DFT results

## Ca-doped layered hexagonal ZnO (8.33% of cation sites, layers held flat), in-plane lattice fixed to that of wurtzite (0001) at 0% biaxial strain, one Zn₄₄Ca₄O₄₈ special quasirandom structure
r²SCAN+rVV10 results
average Bader charge per Zn atom: 1.30 e
average Bader charge per Ca atom: 1.51 e
average Bader charge per O atom: -1.31 e

## zinc blende ZnO doped with Y on 8.33% of cation sites, charge-compensated by cation vacancies on 4.17% of cation sites, zero pressure, one Zn₄₂Y₄O₄₈ SQS
r²SCAN+rVV10 results
average Bader charge per Zn atom: 1.27 e
average Bader charge per Y atom: 2.21 e
average Bader charge per O atom: -1.30 e

## wurtzite Zn₀.₆₇Mg₀.₃₃O with gallium substituted on 4.17% of cation sites and a compensating cation-vacancy concentration of 2.08% of cation sites, zero pressure, one Zn₂₉Mg₁₆Ga₂O₄₈ SQS
r²SCAN+rVV10 results
average Bader charge per Zn atom: 1.28 e
average Bader charge per Mg atom: 1.74 e
average Bader charge per Ga atom: 1.91 e
average Bader charge per O atom: -1.43 e

## rock salt ZnO with Co on 16.7% of the cation sites, stress-free, one quasi-random Zn40Co8O48 cell
r²SCAN+rVV10 results
average Bader charge per Zn atom: 1.34 e
average Bader charge per Co atom: 1.33 e
average Bader charge per O atom: -1.34 e